{"compound": "intermetallic SrNb", "space_group": "Cmcm", "method": "r²SCAN", "maximum magnetic moment on an individual atom [μ_B]": 0.56, "magnetization [T]": 0.00, "absolute value of the spin polarization at E_F [%]": 0.00, "E(lowest non-FM order) − E(FM) [meV per magnetic atom]": -8}
{"compound": "CrTa2O7", "space_group": "I-4m2", "method": "r²SCAN", "remark": "the magnetic order is undecided", "maximum magnetic moment on an individual atom [μ_B]": 1.89, "magnetization [T]": 0.18, "absolute value of the spin polarization at E_F [%]": 100, "E(lowest non-FM order) − E(FM) [meV per magnetic atom]": 0.0}